| crystal | space group | system | functional | result |
|---|---|---|---|---|
| manganese monophosphide (MnP) | No. 63 | - | rev-vdW-DF2 | DOS within ~0.2 eV of EF 0.763 states/eV per atom; mean Fermi speed 1.928 10⁵ m/s |
| ZrSe | No. 194 | - | r²SCAN | DOS within ~0.2 eV of EF 0.378 states/eV per atom; Drude plasma energy ħω_p averaged over directions 3.308 eV; unscreened plasma energy in the basal plane 3.265 eV; free-carrier plasma energy in the c direction 3.391 eV; (ρλ)_avg over directions 24.82 10⁻¹⁶ Ω m²; ρ0λ within the basal plane 25.71 10⁻¹⁶ Ω m² |
| Nb7W | No. 139 | - | GGA-PBEsol | DOS within ~0.2 eV of EF 1.257 states/eV per atom |
| TiIr2In | No. 225 | - | GGA-PBEsol | DOS within ~0.2 eV of EF 1.263 states/eV per atom; mean Fermi speed 1.968 10⁵ m/s |
| ordered TiVGe0.5Si0.5 | No. 99 | - | rev-vdW-DF2 | DOS within ~0.2 eV of EF 0.576 states/eV per atom |
| GaAl4N2As3 | No. 160 | - | r²SCAN+SOC | DOS within ~0.2 eV of EF 0.037 states/eV per atom |
| HgCu4 | No. 87 | +2% uniaxial strain along [110] | optB88-vdW | DOS within ~0.2 eV of EF 0.273 states/eV per atom |
| NiAg2SnTe4 | No. 121 | - | GGA-PBEsol | DOS within ~0.2 eV of EF 0.623 states/eV per atom |